Within TASK, V_O+NH near the interface of amorphous HfO2 on amorphous In2O3 (within non-crystalline HfO2, 5.4 Å from interface no. 1) (remark: one site in one model; shallow levels aren't counted; the passivant doesn't stay bonded at the defect; includes a wider rearrangement of the stack) is found to have a stable charge state q at E_F = E_V (amorphous In2O3) of 4 e and a q(E_F = E_CBM), a-In2O3 of 0.00 e.